Calculated properties

compound	symmetry	functional	remark	ω_max(Γ) [cm⁻¹]
MnCoSi4	P4/mmm	HSE06	without LO-TO splitting	525